hafnium niobium telluride (HfNbTe4) [No. 164], substitutional Ta impurity at the Nb site (TaNb), 1 in 4 by HSE06+D3(BJ) (remark: doubtful: it includes the strain energy of another functional's geometry) → substitution energy 0.25 eV